Formula, System, Functional, Remark, log10 of the rate constant from the adsorbed state in s⁻¹ at 250 °C
a-HfO2 (6.7 OH/nm²), "reaction O-[C3H9Si]* + HfCp(OMe)3 → O-Hf(C5H5)(OMe)2* + [C3H9Si]OMe (HfCp(OMe)3 = (cyclopentadienyl)trimethoxohafnium) at a full inhibitor layer of (dimethylamino)trimethylsilane (bound by SiMe3(NMe2) + H* → SiC3H9* + C2H7N; 2.5 per nm²), less one molecule per cell,, 1.19 nm² supercell, gas pressure 10 Pa", transition-state theory on HSE06-D3(BJ)//r²SCAN+rVV10, "not checked against measurements; from a constrained structure, not a true saddle; one patch of a glass that a learned potential made; with estimated vibrations", -0.7